DFT results

Calculations on an intermediate of the gas-phase ligand exchange MoHF5 + BH3 → MoH2F4 + BH2F (singlet, with both the old and the new bonds, off the path) with ωB97X-D3(BJ) yield a B–F separation for the bond created by the reaction of 1.47 Å and a B–F Mayer BO (bond made in the reaction) of 0.72.
With ωB97X-D3(BJ), we obtain for the gas-phase ligand-exchange TS for SiHF3 + BH3 → SiH2F2 + BH2F (along the singlet reaction coordinate) a forming B–F bond length of 1.57 Å and a Mayer bond order of the developing boron–fluorine bond of 0.56.